Calculated properties

We ran r2SCAN shifted to the HSE06 gap on trigonal SnZn₂Tl₃F₉ (P3̄m1) and found that its index of refraction at 589 nm for light polarized perpendicular to the c-axis is 1.92 and its refractive index for 589 nm light polarised parallel to the c-axis is 1.91.

We ran r2SCAN+U shifted to the HSE06 gap on GeVO(PO4) (P-1) and found that its n_∞ is 1.89, its clamped-ion dielectric permittivity ε(∞) is 3.57, its n at 589 nm is 1.93, its long-wavelength refractive-index anisotropy is 0.099, its birefringence Δn at 589 nm is 0.116 and its ν_d is 26.

When orthorhombic Sc₃Sb₂P (Fddd) is calculated with r2SCAN meta-GGA, the Sc 3d PDOS at E_F (states/eV/Sc atom) is 0.19, the Sb 5s PDOS at E_F (states/eV/Sb atom) is 0.001, the Sb 5p PDOS at E_F (states/eV/Sb atom) is 0.11 and the P 3p PDOS at E_F (states/eV/P atom) is 0.048.

When rucklidgeite (Bi₂PbTe₄) is calculated with r2SCAN+rVV10, the valence-band separation E_v1 − E_v2 is 0.48 eV.